At the DFT (r2SCAN) level, Y3Cu3Zn8 intermetallic in Immm shows a lightness (L*) of 83, an a* coordinate in CIELAB color space of 3, a color parameter b* of 9 and a C* of 10.
According to DFT (r2SCAN), FrKSnO3 (francium potassium tin oxide) in C2/c has a principal EFG component Vzz at the Sn site of 9.12 ×10²¹ V/m² and an EFG asymmetry parameter η at the Sn site of 0.89.
According to DFT (r2SCAN), the 151Eu nuclear gamma resonance (NGR) spectrum of EuRhF6 (europium rhodium fluoride) in P-1 has a Eu IS vs. EuF3 of -1.1 mm/s.
At the DFT (r2SCAN) level, InZr4S8 in F-43m shows an average net Bader charge per In atom of 1.32 e, an average net Bader charge per Zr atom of 2.03 e and an average net Bader charge per S atom of -1.18 e.
According to r2SCAN+rVV10, Cs2In3Cl5 (cesium indium chloride) in C2/m has a convex hull distance ΔE_hull of 119 meV atom⁻¹, a cohesive energy Ec of 3.08 eV atom⁻¹ and a crystal density of 3.91 g/cm^3.
At the DFT (r2SCAN) level, Pd3Bi2Sb (palladium bismuth antimonide) in Cmcm shows an elastic modulus c44 of 40.8 GPa, an elastic modulus c55 of 39.8 GPa and an elastic modulus c66 of 17.7 GPa.
At the r2SCAN+rVV10 shifted to the HSE06 gap level, Cs3VO3S in P21/m shows a refractive index in the long-wavelength limit of 1.88, an electronic contribution to the dielectric constant of 3.52, an optical constant n at 589 nm of 1.93, a double refraction at long wavelengths of 0.059, a birefringence (λ = 589 nm) of 0.085 and an Abbe number Vd of 24.
At the r2SCAN+U level, Sr2YFe2GaO7 in Cc shows a convex hull distance ΔE_hull of 59 meV atom⁻¹ and a crystal density of 5.14 g/cm^3.
At the hybrid DFT (HSE06) level, Mo2OCl8 in C2/m shows a computed minimum direct band gap of 1.10 eV.
According to DFT (r2SCAN), SrCaAl2 intermetallic in Amm2 has a formation energy per atom of -0.22 eV atom⁻¹.
At the r2SCAN+U level, Ba2CuMgMo2F14 in C2/c shows a closest Cu–F contact distance of 1.91 Å, a closest Mg–F contact distance of 1.99 Å, a closest Mo–F contact distance of 2.03 Å and a closest Ba–F contact distance of 2.65 Å.
At the DFT (r2SCAN) level, Sc3Ru2PdIn3 intermetallic in P-62m shows a principal EFG component Vzz at the In site of 9.99 ×10²¹ V/m², an EFG asymmetry parameter η at the In site of 0.23, a magnitude of the In quadrupole coupling constant of 186 MHz and a highest nuclear quadrupole resonance frequency of indium of 30.9 MHz.
At the DFT (r2SCAN) level, La3Co intermetallic in P63/mcm shows a formation energy per atom of 0.02 eV atom⁻¹.
At the DFT (r2SCAN) level, Ba2GaF8 in P-1 shows an average Bader volume of Ba of 22.9 Å^3, an average Bader volume of Ga of 6.4 Å^3 and an average Bader volume of F of 13.6 Å^3.
At the r2SCAN+rVV10 level, KLaS2 in P63/mmc shows a closest La–S contact distance of 2.90 Å and a closest K–S contact distance of 3.25 Å.
At the r2SCAN+U level, MgTi8O16 (magnesium titanium oxide) in P1 shows a formation energy per atom of -3.21 eV atom⁻¹.